DFT results

Calculations on the Mg-Mg pair (Mg_Al–Mg_Al) in AlN (charge state +1, total spin 3/2, approximate point group C1) with DD-PBE0 on HSE06 geometries yield a net spin on all the Al atoms of -0.02 electrons, a net spin on all the Mg atoms of 0.09 electrons and a net spin on all the N atoms of 2.94 electrons.